According to rSCAN, orthorhombic Si₄CGe₃ (Amm2) (+1% uniaxial strain along [010]) has a density of states within about 0.2 eV of the Fermi level of 0.090 states/eV per atom.